First-principles data

O-deficient site (V_O) with added F close to the a-HfO2/a-In2O3 interface, 1.0 Å into the a-HfO2 from interface 1 by r²SCAN (remark: one site in one model; a lower structure may be missing; not checked against measurements) => binding energy versus interstitial F 5.1 Å into amorphous HfO2, positive if bound, p-type limit with EF at the a-In2O3 VBM 2.51 eV, Eb (positive if bound) vs. interstitial F 5.1 Å into amorphous HfO2, EF at mid-gap of amorphous In2O3 2.51 eV, Eb (positive if bound) vs. interstitial F 5.1 Å into amorphous HfO2, EF at the conduction band minimum of amorphous In2O3 2.51 eV